Computed values

- NbNiGe in F-43m: LDA calculated bandgap energy 0.00 eV
- Sc3InN4 in P4/mmm, +1.5% uniaxial strain along [001], other dimensions held: HSEsol calculated bandgap energy 1.32 eV
- Nb1 Ru1 Zr1 in I4mm, No. 107: PBEsol calculated bandgap energy 0.00 eV
- Al3 Ca1 Ir2 in P4/mmm, No. 123: HISS calculated bandgap energy 0.00 eV
- Ag2 Pb1 S4 Zn1 in I-4, No. 82, -1.5% biaxial strain in the (001) plane, other dimensions held: LDA+U calculated bandgap energy 0.00 eV
- As1 Ca4 Mg2 Sb3 in Cm, No. 8: HSE06 calculated bandgap energy 1.47 eV
- C1 Y2 in P-3m1, No. 164: LDA calculated bandgap energy 0.00 eV [measured: C1 Y2 (R-3m): band gap = 0 eV (metallic, no gap)]
- tetragonal zircon BiVO4: DD-r²SCANH calculated bandgap energy 4.23 eV
- Al1 As3 Ga3 N1 in Pmm2, No. 25: GW (G₀W₀@HSE06) calculated bandgap energy 1.09 eV
- Ge1 Mo6 Si2 in P-62m, No. 189: HSEsol calculated bandgap energy 0.00 eV
- Al3 Ru2 in I4/mmm, No. 139, -2% uniaxial strain along [100]: r²SCAN-L calculated bandgap energy 0.00 eV
- Mg1 Pd1 Zn1 in Amm2, No. 38: PBEsol calculated bandgap energy 0.00 eV
- NiZrF6 in Fm-3m, +0.75% biaxial strain in the (001) plane: PBEsol+DMFT calculated bandgap energy 6.39 eV
- Hf1 Pt2 S6 Se2 Zr1 in Cm, No. 8: rev-vdW-DF2 calculated bandgap energy 0.18 eV
- Ag2 Ca1 Ge1 S4 in I222, No. 23, +0.75% uniaxial strain along [100]: HSE06 calculated bandgap energy 1.26 eV
- Hg1 Si1 Sr1 in P6_3/mmc, No. 194, +0.8% uniaxial strain along [0001]: HSE06 calculated bandgap energy 0.00 eV
- RuPtO4 in Cmmm: HISS (remark: doubtful: the run may have ended in a false, metastable or unconverged electronic or spin state) calculated bandgap energy 0.53 eV
- K3 Na1 Se4 Zn2 in Cm, No. 8: BLYP calculated bandgap energy 2.09 eV
- Ga5 P4 Sb1 in R3m, No. 160: mBEEF calculated bandgap energy 0.23 eV
- Al4 Ga1 N5 in Imm2, No. 44: HSE06 calculated bandgap energy 4.39 eV
- InAl2Sb3 in Imm2: HSE06 calculated bandgap energy 1.55 eV
- Au3 Ta1 Te4 in P-43m, No. 215: HSE06 calculated bandgap energy 1.82 eV
- Br1 Lu3 O4 in P4/mmm, No. 123: HSE06 calculated bandgap energy 2.42 eV
- H6 Li2 Pd1 in Fm-3m, No. 225: HSE06 calculated bandgap energy 3.05 eV
- Hf3 Te2 in I4/mmm, No. 139, -0.75% biaxial strain in the (001) plane: r²SCAN-L calculated bandgap energy 0.00 eV
- Ag2 Cl6 Hf1 in P-31m, No. 162: HSE06+D3 calculated bandgap energy 4.05 eV
- Bi2 Ca2 S1 Sr2 in I4/mmm, No. 139, -3% uniaxial strain along [001]: PBEsol calculated bandgap energy 0.46 eV
- 3C-SiC in F-43m, +3% biaxial strain in the (111) plane: HSE06 calculated bandgap energy 2.06 eV [measured: unstrained SiC (3C, F-43m): band gap = 2.2 eV (bulk)]
- Sc3Ir2In3 in P-62m, on the lattice of Ti3Ir2In3: PBEsol calculated bandgap energy 0.00 eV
- YAuSSe in Cmm2: r2SCAN calculated bandgap energy 0.62 eV
- Ca1 Se2 Sn1 in C2/m, No. 12: rev-vdW-DF2 calculated bandgap energy 0.00 eV
- Cs1 La2 O4 Rb1 in P-6m2, No. 187, +1.5% biaxial strain in the (0001) plane: r²SCAN+D3(BJ) calculated bandgap energy 3.56 eV